DFT results

Q: What does a mean-field microkinetic model on r2SCAN+rVV10//rev-vdW-DF2 (worse than guessing on published processes) give for thermal ALD of NiSi on Ni/Si-terminated NiSi(111) from Ni(iPr-dad)2, then SiH3N(CH3)2 (doses: 10 Pa for 2 s then 100 Pa for 10 s, with 5 s purges, iPr-dad: 1,4-diisopropyl-1,4-diazabutadiene) (remark: this model missed its lab check; growth from the precursor alone may be false; the model has no sink for the precursor's carbon, so any that stays limits growth; no growth of NiSi, with solid SiC favoured; that may be false, as this functional puts deposition too far uphill; not yet steady)?
A: The net Ni growth per cycle (400 °C) is 0.00 atoms/nm² and the net Si growth per cycle (400 °C) is 0.00 atoms/nm².

Task: estimate the rev-vdW-DF2//r2SCAN+rVV10 result for SiHCl3 adsorbed at the hydroxylated (111) facet of bixbyite-structured Y2O3 bearing 3.1 bridging OH groups per nm² (associative (non-dissociative) adsorption at 0.52 nm⁻²) (remark: not checked against measurements; at best metastable, as a reacted form is lower in r2SCAN+rVV10).
Answer: adsorption energy (negative if bound) -1.88 eV

Q: What does rev-vdW-DF2 give for a layer of Me-amd* on Ru(10-15) (1.69 nm² cell, Me-amd: N,N'-dimethylacetamidinate) (remark: a forced packing, past saturation)?
A: The work function (4.7 per nm²) is 2.96 eV and the mean Bader charge per adsorbate (4.7 per nm²) is -0.47 e.

Task: estimate the LAK with a full core hole on r2SCAN geometries result for an O atom (neighbours Ga at 1.83 Å (which has 4 O), Ga at 1.91 Å (5 O), Ga at 1.93 Å (6 O)) in Ga2O3 (amorphous) (pristine, quenched model 2, 1 eV broadening, energies calibrated against the measured ZnO peak) (remark: not checked against measurements; a learned potential made the glass).
Answer: peak cross-section of the O K-edge absorption (1st of 2 peaks) 1.31 Mb and peak cross-section of the O K-edge absorption (2nd of 2 peaks) 0.60 Mb

Task: estimate the r²SCAN result for an In atom (bonded to 6 O at 2.12 to 2.31 Å) in amorphous oxide with a metal composition of In:Ga:Zn = 4:1:1 (quenched sample no. 2, free of defects) (remark: such values missed their lab check, which had only other elements; a learned potential made the glass).
Answer: quadrupole coupling C_Q of ¹¹⁵In -186 MHz and field-gradient asymmetry η 0.73

Task: estimate the r²SCAN result for an O atom (bonded to 2 Ga and 2 Zn; 3.52 Å from the defect) at interstitial H (charge -1; as a hydroxyl; nearest metals Zn at 2.5 Å, Zn at 2.6 Å, Zn at 2.7 Å, Ga at 2.8 Å and Ga at 2.8 Å) in amorphous oxide with a metal composition of In:Ga:Zn = 1:3:6 (remark: not checked against measurements; a learned potential made the glass; metals trap two of the electrons, and in HSE06 such forms are almost never as stable as charge +1; without the cell's charged background, about 0.2 eV higher per unit of positive charge; with the core hole its sign may differ).
Answer: initial-state O 1s binding-energy shift (relative to its element's mean in the defect-free film) 0.27 eV and initial-state O 1s binding-energy shift (relative to the same atom without the defect) 0.09 eV

Q: What does HSE give for the Si self-interstitial (Si_i) in beta-silicon nitride (N↑ − N↓ equivalent to 1 μB at q = -3 and 0 μB at q = -4, higher-lying local minimum at q = -3) (remark: an unsure charge correction)?
A: The transition level above valence band (-3/-4) is 4.96 eV and the transition level below conduction band (-3/-4) is 0.81 eV.

Task: estimate the RPBE//rev-vdW-DF2 result for the formation of CH3* and SiI2* from SiI2CH3* on (021)-oriented C49-TiSi2 with silicon termination (axis convention a < c < b) (remark: further bonds break past the saddle).
Answer: activation barrier from the adsorbed reactant 1.80 eV

Task: estimate the r2SCAN+rVV10 result for one N2 molecule in hydrogenated a-C containing 36 atom % H (C96H54 supercell) (at rest in the lowest-energy site of one cell, centered 2.69 Å from the nearest atom of the pristine glass, shortest contact N–H 2.62 Å) (remark: the glass is a bond-switching model; for the intact gas, which may also react with the glass).
Answer: Bader charge of the molecule -0.02 e, bond length in the molecule 1.113 Å, largest displacement of an atom of the glass 0.09 Å and strain energy of the glass 0.00 eV

Task: estimate the PBEsol on r2SCAN+rVV10 geometries result for tin-alloyed rutile TiO2 containing 1 Sn in place of Ti per 8 formula units ((001) film biaxially strained by +2%, P1 structure, indexed on the parent rutile cell with a ≤ b) (remark: this method missed its lab check).
Answer: optical permittivity along a 6.41, optical permittivity along b 6.43 and optical permittivity along c 7.94

Q: What does r2SCAN+rVV10//rev-vdW-DF2 give for Ir–ligand bond scission on Al/Ir-terminated IrAl(110) (Ir(cyclo[CCHCHCHCH])* → Ir* + cyclo[CCHCHCHCH]*) (remark: this method puts whole depositions too far uphill)?
A: The reaction energy (each species adsorbed separately) is 1.41 eV.

Q: What does HSE give for H in an interstitial position paired with a Mg substitutional on Al (H_i–Mg_Al) in alpha-alumina (q = +1, S = 1/2, approximately C1 symmetry) (remark: this charge is never the stable one)?
A: The net spin on all the Al atoms is -0.02 electrons, the net spin on all the H atoms is 0.00 electrons, the net spin on all the Mg atoms is 0.00 electrons and the net spin on all the O atoms is 1.02 electrons.

Q: What does PBE0-D3(BJ)/SMD//B3LYP-D4 give for the aqueous cleavage of the Si-O bond of Si(OH)3-OGe(OH)3 (a cluster model of SiGe's oxide) by water (helped by H3PO4) (explicit solvation by 3 further H2O, 1 mol dm⁻³ etchant, associative mechanism as an alternative to the lowest route found) (remark: this method missed its lab check)?
A: The Gibbs energy barrier at 25 °C (largest rise from the reactants or any minimum reached first) is 75.4 kJ/mol.

Q: What does HSE06 on r2SCAN geometries give for an O atom (bonded to 1 In and 2 Ga; 2.86 Å from the defect) at an O vacancy holding one H (charge -1; as H on metal; the missing O was bonded to 2 In, 1 Ga and 1 Zn; nearest metals In at 1.5 Å, In at 1.8 Å, In at 2.6 Å, In at 2.8 Å and Ga at 3.4 Å) in amorphous oxide with a metal composition of In:Ga:Zn = 2:3:1 (remark: such values missed their lab check; a learned potential made the glass; metals trap two of the electrons, and in HSE06 such forms are almost never as stable as charge +1)?
A: The quadrupole coupling C_Q of ¹⁷O is 4.87 MHz.

Q: What does HSE06 (relaxed in HSE06) give for F on O's site in amorphous Ga-Zn oxide (Ga:Zn = 1:1) (at an O site originally bonded to Ga at 1.92 Å, Ga at 1.96 Å, Zn at 2.00 Å, Zn at 2.21 Å, Fermi level at the conduction band minimum, against ½F2 and ½O2) (remark: a learned potential made the glass; not checked against measurements; one site in one model; the ion has left its site, so it's more like an interstitial near a neutral vacancy)?
A: The formation energy (charge -1) is 0.68 eV.

Q: What does harmonic transition-state theory on r2SCAN+rVV10//rev-vdW-DF2 give for the elementary step CNCO* + * → CN* + CO* on Co(0001) (remark: the same calculation in rev-vdW-DF2 missed its lab check on barriers)?
A: The log10 of the forward rate constant in s⁻¹ (200 °C) is 12.1, the log10 of the forward rate constant in s⁻¹ (300 °C) is 12.1, the log10 of the forward rate constant in s⁻¹ (400 °C) is 12.2 and the log10 of the backward rate constant in s⁻¹ (300 °C, per site at unit coverages) is -0.5.

Task: estimate the r²SCAN result for polar orthorhombic (Pca21) Hf0.5Zr0.5O2 with Lu on 6.25% of the cation sites and Ta on 6.25% of the cation sites (no applied stress, one SQS realization with cell contents Hf14Zr14Lu2Ta2O64) (remark: not checked against measurements).
Answer: lattice constant a 5.267 Å, lattice constant b 5.053 Å and lattice constant c 5.081 Å

Q: What does HSE give for a Zr monovacancy (V_Zr) in ZrSiO4 (zirconium silicate) (space group I4_1/amd) (most stable geometry for each charge state) (remark: a doubtful state; an unsure charge correction; not checked against measurements)?
A: The pressure coefficient of the transition level's height above the valence band (-2/-4) is 19 meV/GPa and the pressure coefficient of the transition level's depth below the conduction band (-2/-4) is 9 meV/GPa.

Task: estimate the ωB97X-D3(BJ) result for the product complex for the gas-phase ligand-exchange reaction AlH(CH3)2 + SiH2Cl2 → AlH(CH3)Cl + SiH2ClCH3 (singlet state).
Answer: entropy at 298 K and 1 bar relative to the separated reactants -162.2 J/(mol K), Al-Cl distance (additional bond between the two reactants) 2.49 Å, Al-Cl Mayer bond order (additional bond between the two reactants) 0.37 and total Hirshfeld charge on the first reactant's atoms 0.00 e

Q: What does r²SCAN give for Si3Ge (P-4m2) with C on 6.25% of the Ge sites (7.5×10²⁰ cm⁻³) (ordered alloy, periodic array of neutral dopants, at the undoped r2SCAN lattice, no spin-orbit coupling) (remark: not checked against measurements)?
A: The band velocity relative to the undoped band's (corrected for the array's band folding, conduction band, at the level that one electron per dopant would reach) is 0.97, the spectral weight kept by the unfolded band (conduction band, at the level that one electron per dopant would reach) is 91 %, the share of the band on C (conduction band, at the level that one electron per dopant would reach) is 1.8 % and the share of the band on the replaced atom before doping (conduction band, at the level that one electron per dopant would reach) is 1.7 %.

Q: What does r2SCAN + one-dimensional multiphonon theory with HSE06 coupling give for an O monovacancy (V_O) in InGaZnO4 (IGZO) (space group P2/m) (cation-ordered model, O sublattice site surrounded by 3 In + 1 Zn at 2.12 Å on average, spin moment 1 μB at charge +1 and 0 μB at charge 0, higher-energy local minimum at charge 0) (remark: one charge is never the lowest (negative U); one vibration describes it poorly; from an extrapolated curve; depends on where the coupling is taken; such values missed their lab check badly, and real capture can be far faster)?
A: The direct multiphonon capture cross-section at 300 K (hole capture at charge 0) is 1.5e-18 cm².

Task: estimate the PBE0-D3(BJ)//ωB97X-D3(BJ) result for gaseous AlCl(OMe) (name: chloro(methoxo)aluminium) (remark: not checked against measurements).
Answer: vertical ionization energy 8.70 eV, adiabatic ionization energy 7.44 eV, vertical electron affinity 1.38 eV, adiabatic electron affinity 1.85 eV and anion vertical detachment energy 2.34 eV

Q: What does ωB97M(2)//PBE0-D3(BJ) give for the gas-phase reaction Ru(acac)3 → Ru(acac)2(CH3) + CH3C(O)CHCO (acac: acetylacetonate) (remark: not checked against measurements)?
A: The reaction enthalpy at 298 K is 244.5 kJ/mol.

Task: estimate the RPBE on rescaled r2SCAN geometries result for a free-standing 0.68 nm thick (110) film of Ir (space group Fm-3m) (5 atomic layers, with 9.5 N atoms/nm² adsorbed in an ordered layer on the top face) (remark: this method missed its lab check on elements' work functions).
Answer: work function (mean of the top and bottom faces) 4.93 eV